First-principles data

ZrTi4 (C2/m) | DFT-LDA | density of states N(E) averaged over approximately E_F ± 0.4 eV 1.617 states/eV per atom
PtB (I4/mmm, tetragonal), (100)-oriented surface, slab thickness = 7.6 Å | r²SCAN | surface energy γ 2.1 J m⁻²
Nb5Zr2C3 (R-3m, rhombohedral), V_Nb⁰ defect (site 2 of 3), 40 atoms/cell | GGA-PBEsol | density of states N(E) averaged over approximately E_F ± 0.4 eV 0.745 states/eV per atom
Pt3LaSb (I4mm, tetragonal) | r²SCAN+SOC | density of states N(E) averaged over approximately E_F ± 0.4 eV 0.486 states/eV per atom